Calculated properties

crystal, system, functional, remark, result
complex formation equilibrium [Au(C2H8NO)(OH)(H2O)2]³⁺ + C2H7NO ⇄ [Au(C2H7NO)2(H2O)]³⁺ + 2 H2O in aqueous medium, "ligand, in any protonation state: ethanolamine", ωB97M-V/SMD//B3LYP-D4 with no outer waters, this method missed its lab check; the method's mean absolute error on like measurements is 9.3 log units; a structure keeps a stray imaginary mode, log10 of the binding constant at 25 °C 19.9; standard Gibbs energy of reaction at 25 °C -113.4 kJ/mol
the aqueous equilibrium [Cd(H2PO4)(H2O)5]⁺ + H2PO4⁻ ⇌ [Cd(H2PO4)2(H2O)4] + H2O, "ligand, in any protonation state: phosphate", PBE0-D3(BJ)/SMD//B3LYP-D4 with 12 explicit outer waters, the same calculation in ωB97M-V/SMD missed its lab check; the method's mean absolute error on like measurements is 3.3 log units, log10 of the binding constant at 25 °C 0.1
reaction of [Ti(H2O)6]³⁺ with H2PO4⁻ in water to give [Ti(H2PO4)(H2O)5]²⁺ and H2O, "ligand, in any protonation state: phosphate", r2SCAN-D4/SMD//B3LYP-D4 with 12 explicit outer waters, the same calculation in ωB97M-V/SMD missed its lab check; the method's mean absolute error on like measurements is 2.9 log units, log10 of the binding constant at 25 °C -0.8
ligand substitution in water (C5H7NO4²⁻ + [Ga(H2O)6]³⁺ ⇌ [Ga(C5H7NO4)(H2O)3]⁺ + 3 H2O), "ligand, in any protonation state: L-glutamate", PBE0-D3(BJ)/SMD//B3LYP-D4 with 12 explicit outer waters, the same calculation in ωB97M-V/SMD missed its lab check; the method's mean absolute error on like measurements is 3.3 log units, log10 of the binding constant at 25 °C 12.9